DFT results

With r2SCAN, we obtain for orthorhombic GeHf3P2 [Immm] a Hf-5d N(EF) per eV per Hf atom of 0.51, a Ge-4s N(EF) per eV per Ge atom of 0.012, a Ge-4p N(EF) per eV per Ge atom of 0.18 and a P-3p N(EF) per eV per P atom of 0.095.

Calculations on hexagonal GeScZn [P63/mmc] with r2SCAN yield a Sc-3d N(EF) per eV per Sc atom of 0.34, a Zn-3d N(EF) per eV per Zn atom of 0.007, a Ge-4s N(EF) per eV per Ge atom of 0.006 and a Ge-4p N(EF) per eV per Ge atom of 0.088.

With r2SCAN, we obtain for orthorhombic NNiZr2 [Cmcm] a Zr-4d N(EF) per eV per Zr atom of 0.61, a Ni-3d N(EF) per eV per Ni atom of 0.37 and a N-2p N(EF) per eV per N atom of 0.10.

Calculations on rhombohedral Al7Cu2Mg3 [R-3m] with r2SCAN yield a Cu-3d N(EF) per eV per Cu atom of 0.061 and an Al-3p N(EF) per eV per Al atom of 0.25.